First-principles data

With rev-vdW-DF2, we obtain for Cr_W–V_Se complex in free-standing monolayer 2H-WSe₂ (remark: its spin or shape changed in this method; such values missed their lab check) a (2−/1−) defect level above the top of the valence band of 2.38 eV, a (2−/1−) defect level below the bottom of the conduction band of -0.78 eV and an ε(-1/-2) vs. vacuum of -2.93 eV.
Calculations on the reaction 1/2 [RuCl2(CO)3]2(g) → Ru(s) + Cl2(g) + 3 CO(g) with optB88-vdW//rev-vdW-DF2 (remark: this method missed its lab check, putting depositions too far uphill) yield a reaction energy from total electronic energies of 4.94 eV, a free energy of reaction, ΔGr, at 200 °C and a partial pressure of 1 bar for each gas of 2.30 eV, a free energy of reaction, ΔGr, at 300 °C and a partial pressure of 1 bar for each gas of 1.80 eV and a free energy of reaction, ΔGr, at 400 °C and a partial pressure of 1 bar for each gas of 1.31 eV.
Calculations on heavily doped Ge (Fd-3m) with Sb substituting for 0.781% of the host atoms (3.4×10²⁰ cm⁻³) (neutral dopants on a regular lattice, r2SCAN cell of the dopant-free crystal, SOC off, L valley used for the CBM) with LAK on r2SCAN geometries (remark: the same calculation in HSE06 missed its lab check; the sampled k-points may miss some valleys) yield an EF − EV of 1.016 eV, a doping-induced increase in optical bandgap of 0.251 eV, an electron effective mass from the plasma frequency of 0.159 m_0 and a bare plasma frequency ωp of 1.72 eV.
Calculations on an In atom (neighbours O at 2.12, 2.14, 2.15 and 2.19 Å; nearest metal Zn at 3.10 Å; 2.06 Å from the defect) with the most spin in its sphere at an O vacancy (charge +1; the missing O was bonded to 3 In; nearest metals In at 2.1 Å, In at 2.2 Å, In at 2.3 Å, Ga at 3.0 Å and Ga at 3.4 Å) in a-InGaZnO (In:Ga:Zn = 3:2:1) with LAK on r2SCAN geometries (remark: a learned potential made the glass; it may ionize in a larger cell; this form is never the stable one in HSE06) yield a s contribution to the local spin moment in the PAW sphere of 0.085 electrons, a p-electron spin moment of the atom within its PAW sphere of 0.066 electrons and a d spin density integrated over the atom's PAW sphere of 0.007 electrons.
With harmonic transition-state theory on r2SCAN+rVV10//rev-vdW-DF2, we obtain for *CH₃CH₂CH₂CH₃ → *CH₃CH₂CH₂CH₂ + *H on NbSi₂(101̄2) (Si-terminated) (remark: the same calculation in rev-vdW-DF2 missed its lab check on barriers; the surface itself rearranges) a lg(k_fwd/s⁻¹) at 200 °C of 1.4, a lg(k_fwd/s⁻¹) at 300 °C of 3.2, a lg(k_fwd/s⁻¹) at 400 °C of 4.4, a log10 of the reverse rate coefficient in s⁻¹ per surface site at 300 °C, for unit coverages of the reacting species of -0.5 and a log10 of the reaction probability per incident gas molecule at 300 °C of -9.0.
Calculations on Zn on Al's site in alpha-Al2O3 [R-3c] (in its lowest form at each charge) with DD-r2SCAN (remark: not checked against measurements) yield a minimum eigenvalue of the elastic dipole tensor P(q = -1), electron chemical potential at the VBM (positive for a defect that expands the host) of 2.9 eV, a middle of the three eigenvalues of the elastic dipole P, charge state q = -1, Fermi level pinned at the VBM, P > 0 for expansion of 13.4 eV and a maximum principal elastic dipole, charge -1, EF − E_VBM = 0 (positive for expansion) of 13.4 eV.
With HSE06//r2SCAN+rVV10, we obtain for the clean C(100)-(2×1) surface of diamond, with symmetric dimers, after uptake of 4.0 F atoms/nm² (surface area of 1.01 nm² per cell) (remark: r2SCAN+rVV10 missed its lab check on level shifts; r2SCAN+rVV10's magnetism here may be an artefact) a ΔE_vac vs. the unmodified surface (referenced to the potential deep in the slab) of 0.58 eV.
Calculations on one Nb atom on free-standing pristine monolayer 1T-HfS2 with HSE06+rVV10 on r2SCAN+rVV10 geometries (remark: not checked against measurements) yield a penetration barrier through the sheet from the landing site of 3.17 eV.
Calculations on a Mg interstitial defect (Mgᵢ) in hafnon (hafnium silicate) with r2SCAN with HSE06 band edges (remark: a lower state may be missing; the carriers may be the host's own; the host's gap may be too narrow; the carriers probably lie mostly on the host's atoms) yield a (0/2+) defect level above the top of the valence band of 5.31 eV and a (0/2+) defect level below the bottom of the conduction band of 1.93 eV.
Calculations on one CH4 molecule in amorphous SiBCN with 8% H (modelled as Si28B24N54C8H10) (at one cell's bottleneck, in a ring of 5 Si, 3 B, 2 C and 6 N atoms, centred 1.58 Å from the nearest atom of the undisturbed glass, closest contact H to B 1.81 Å) with transition-state theory on r2SCAN+rVV10 (remark: not checked against measurements; the glass is a bond-switching model; may hold only below about 10^5 Pa; for the intact gas, which may also react with the glass; uncertain by an order of magnitude or more; a real film may be far more permeable) yield a decimal logarithm of the permeability P (mol m⁻¹ s⁻¹ Pa⁻¹) of that simulation cell in the dilute-gas limit at 25 °C of -45.4.
With HSE06 hybrid DFT, we obtain for Pb at a substitutional site (Pb_Ge) in α-germanium (Δμi = 0 for all elements, relative to the elemental phases) (remark: an unsure finite-size correction; not checked against measurements) an energy of defect formation with the Fermi level at the gap centre of 0.99 eV, a stable charge state q at midgap EF of 0.00 e and a formation energy in the 0 charge state with the Fermi level at the valence band maximum of 0.99 eV.
Calculations on chlorine transfer from adsorbed Ta(CH₃)₂Cl₂ to the N-terminated ε-TaN(101̄1) surface to form adsorbed Ta(CH₃)₂Cl with harmonic transition-state theory on RPBE//rev-vdW-DF2 yield a lg(k_fwd/s⁻¹) at 200 °C of 13.0, a lg(k_fwd/s⁻¹) at 300 °C of 13.1, a lg(k_fwd/s⁻¹) at 400 °C of 13.1 and a log10 of the reverse rate coefficient in s⁻¹ per surface site at 300 °C, for unit coverages of the reacting species of 4.1.
With RPBE on r2SCAN+rVV10 geometries, we obtain for one Ti adatom on free-standing monolayer 1H-MoS₂ with two S vacancies, one per face at the closest possible separation, under 4% biaxial tensile strain (remark: not checked against measurements; leaving the opening costs more) a penetration barrier through the sheet from the landing site of 2.09 eV.
With ωB97M-V//ωB97X-D3(BJ), we obtain for the gas-phase dissociative ionization e⁻ + InCl3(AsH3) → InCl3 + AsH3⁺ + 2 e⁻ (remark: not checked against measurements) a thermochemical threshold at 0 K of 10.28 eV.
With r2SCAN meta-GGA, we obtain for O-site P (P_O) in monoclinic hafnium oxide [No. 14] (O site (3 × Hf, 2.04–2.14 Å), q = -1) a q_Bader(O) for one atom 3.0 Å from the defect center of -1.30 e, a q_Bader(Hf) for one atom 3.1 Å from the defect center of 2.64 e, a q_Bader(O) for one atom 3.1 Å from the defect center of -1.35 e, an O Bader charge averaged over 2 atoms located 3.2 Å from the center of the defect of -1.30 e and a q_Bader(O) for one atom 4.7 Å from the defect center of -1.30 e.
With harmonic transition-state theory on r2SCAN+rVV10//rev-vdW-DF2, we obtain for the reaction Mo(OH)N* + H* → MoN* + H2O* on Mo/N-terminated β-Mo2N(001) (remark: the same calculation in rev-vdW-DF2 missed its lab check on barriers; the program warned about an electronic state; the saddle is only one stage's, and another may be higher; DFT didn't follow the whole path) a log10 of the forward rate constant in s⁻¹ at 200 °C, per site at unit coverages of -14.4, a log10 of the forward rate constant in s⁻¹ at 300 °C, per site at unit coverages of -9.5, a log10 of the forward rate constant in s⁻¹ at 400 °C, per site at unit coverages of -6.1 and a log10 of the reverse rate coefficient in s⁻¹ per surface site at 300 °C, for unit coverages of the reacting species of 6.2.
Calculations on the reaction N-Zr(NMe2)3* + NH3 → N-Zr(NH2)(NMe2)2* + HNMe2 (co-reactant's ligand exchange; following N-H* + Zr(NMe2)4 → N-Zr(NMe2)3* + HNMe2; the grafted Zr is bonded to one NH and one NH2 of the surface) on β-Si3N4(0001) with 6.0 NH2 and 6.0 NH per nm² (1.50 nm² cell) with r2SCAN+rVV10 (remark: the saddle covers only part of the step) yield a ZPE correction to the activation barrier, relative to the adsorbed state of -0.10 eV and a ZPE(TS) − ZPE(separated reactants) of 0.00 eV.
With r2SCAN+rVV10, we obtain for one CO2 molecule in organosilica glass (SiCOH) with Si:CH3 = 3:2 (model composition Si₂₇C₁₈O₄₅H₅₄) (most favorable site in one cell, center to nearest glass atom 2.54 Å before insertion, shortest contact after insertion 2.63 Å for O–H) (remark: not checked against measurements; the glass is a bond-switching model) a solution energy E_sol (gas-phase reference, negative = bound) of -0.48 eV and a vibrational zero-point contribution to the solution energy E_sol of 0.02 eV.
Calculations on interstitial H in a stack of monoclinic ZrO2(010) between TiN(001) electrodes (1.9 Å from the electrode's outer plane at interface 1, 9.2×10¹³ per cm²) with r2SCAN meta-GGA (remark: one site in one model; the defect moves or rebonds away from this site; not checked against measurements) yield an E^f at EF of the metal electrode, vs. H₂ molecules of -0.25 eV.
Calculations on O-site F neighboring a H interstitial defect (F_O–Hᵢ) in ordered Hf₀.₅Zr₀.₅O₂ [No. 7] (polar orthorhombic phase, Hf and Zr in alternate (001) planes, charge -1, spin 1/2, on the O site with 1 Hf and 2 Zr at a mean 2.11 Å, about C1 symmetry, nucleus: Zr with 6 O at 2.12 to 2.48 Å, 1 F at 2.15 Å and 1 H at 2.16 Å, with the most spin) with PBEsol on HSE06 geometries (remark: this charge is never the stable one) yield a spin density integrated over the atom's Voronoi cell of 0.312 electrons.
Calculations on interstitial H in amorphous In-Ga oxide (In:Ga = 2:1) (mean over samples) with HISS + transition-state theory with r2SCAN prefactors (remark: a learned potential made the glass; the activation energy is too high, to judge by measurements) yield a log₁₀(D / cm² s⁻¹) in charge state +1 at 100 °C of -20.0, a log₁₀(D / cm² s⁻¹) in charge state +1 at 200 °C of -15.9, a log₁₀(D / cm² s⁻¹) in charge state +1 at 300 °C of -13.3 and a log₁₀(D / cm² s⁻¹) in charge state +1 at 400 °C of -11.5.
With DD-PBE0, we obtain for interstitial O₂ in a-InGaZnO with In:Ga:Zn = 1:2:1 (at a site beside a void where it rests at charge 0 as a triplet O2 molecule, with O bonded to In at 2.59 Å, and O bonded to In at 2.45 Å) (remark: a learned potential made the glass; not checked against measurements, and a related check on crystals missed; one site in one model; includes a lasting rearrangement of the glass) a (1−/0) defect level below the bottom of the conduction band of 1.87 eV and a (2−/1−) defect level below the bottom of the conduction band of 0.94 eV.
Calculations on a surface Al atom (bonded to 9 Al, and to O of the adsorbate; 0.2 Å above the adsorbate-free surface's top heavy atom) beside intact adsorbed H2O on bare Al(111) slab (coverage 0.91 × 10¹⁴ cm⁻²) with r2SCAN+rVV10 yield a minimum bond distance r_min(Al–Al) of 2.82 Å, a longest Al-Al bond distance of 2.98 Å and an Al–O bond length to the adsorbate of 2.09 Å.
Calculations on the acid-assisted hydrolytic rupture of the Si–Cl bond in Si(SiH₃)₃–Cl (a cluster mimicking halogen-etched silicon) by the H₃O⁺ ion in aqueous media (1 M etchant, 3 more waters treated explicitly, associative channel) with PBE0-D3(BJ)/SMD//B3LYP-D4 (remark: this method missed its lab check; in ωB97M-V/SMD it lies below a neighboring minimum, so is no barrier from that side; probably too high, as the hydronium must stay beside the bond) yield a ΔG of TS1 for Si-O bond formation at 25 °C with respect to the separate reactants of 63.7 kJ mol⁻¹.
Calculations on interstitial N at the Σ11 (113)[1-10] symmetric tilt grain boundary in L12 Al3Sc (areal solute density 1.81 atoms/nm²) with LAK + Landauer transport (remark: the same calculation in r2SCAN missed its lab check on pure metals' clean boundaries; may not be converged) yield an additional specific resistance due to the solute of -0.030 fΩ m², a RA product of 1.74 fΩ m², a mean electron reflectance of 49.9 % and a Landauer G/A of 0.2861 ×10¹⁵ S/m².
Calculations on MoCl5 adsorbed on a full inhibitor layer of ethanol (bound by EtOH + OH* → C2H5O* + H2O; 3.4 per nm²), less one molecule per cell, on amorphous SiO2 with 4.1 OH per nm² (1.45 nm² cell) with transition-state theory on rev-vdW-DF2//r2SCAN+rVV10 (remark: not checked against measurements; one patch of a glass that a learned potential made; the slab has a lower form; with estimated vibrations) yield an Ea(molecular desorption, 400 °C) in the Arrhenius rate law of 0.88 eV, a decadic logarithm of the molecular desorption rate constant in s⁻¹ at 250 °C of 9.0, a decadic logarithm of the molecular desorption rate constant in s⁻¹ at 400 °C of 11.0 and a decadic logarithm of the molecular desorption rate constant in s⁻¹ at 550 °C of 12.2.
Calculations on an O atom (of a hydroxyl; neighbours In at 2.18 Å (which has 5 O), In at 2.20 Å (6 O); H at 0.970 Å; 0.97 Å from the defect) at interstitial H (charge +1; as a hydroxyl; nearest metals In at 2.6 Å, In at 2.6 Å, Ga at 2.8 Å, Zn at 3.4 Å and In at 3.5 Å) in low-density amorphous InGaZnO₄ (4.75 g/cm³) with HSE06 on r2SCAN geometries (remark: such values missed their lab check; a learned potential made the glass) yield a C_Q (e²qQ/h) of ¹⁷O of -6.47 MHz and a η (EFG) of 0.50.
Calculations on the gas-phase protolysis Al(CH3)2Cl + HCl → Al(CH3)Cl2 + CH4 with PW6B95-D3(BJ)//ωB97X-D3(BJ) (remark: the same calculation in ωB97M-V missed its lab check on activation energies) yield an enthalpic barrier at 298 K from infinitely separated reactants along the singlet reaction path of 2.5 kJ mol⁻¹.
With RPBE on r2SCAN+rVV10 geometries, we obtain for single Ti atom on freestanding pristine monolayer InSe (remark: not checked against measurements; the highest hop lies on one face, not in the crossing; assumes that the spin changes freely; a lower state that displaces an atom of the sheet isn't counted) a permeation barrier across the sheet, referenced to the lowest-energy site of 0.98 eV.
Calculations on polar orthorhombic (Pca21) HfO2 with Al on 6.25% of the cation sites, Y on 6.25% of the cation sites and compensating vacancies on 3.12% of the O sites (stress-free, one quasi-random Hf28Al2Y2O62 cell) with r2SCAN+rVV10 (remark: the polar phase is strongly distorted) yield a cell volume per cation of 33.14 Å3 and a mean anion polar displacement (fluorite reference) of 0.155 Å.
Calculations on gaseous BH3(NCMe)⁺ (doublet, cation of: (acetonitrile)trihydridoboron) with ωB97X-D3(BJ) yield a Hirshfeld charge of the boron atom of 0.20 e, a lowest Hirshfeld charge on a terminal H atom bonded to the central B of -0.01 e, a highest net Hirshfeld charge among H atoms bonded only to the central B of 0.12 e, a Hirshfeld charge on the acetonitrile ligand of 0.57 e, a Hirshfeld spin population ρ_spin(B) of 0.46 and a minimum Hirshfeld spin population on a terminal H atom bonded to the central B of 0.02.
Calculations on CHF₃ adsorbed on the clean Cu₂O(111) surface (adsorbed without dissociation, 0.81/nm²) with r2SCAN+rVV10 (remark: not checked against measurements; the surface is metastable, as it has a lower form) yield a ΔE_ads (negative means binding) of -0.38 eV.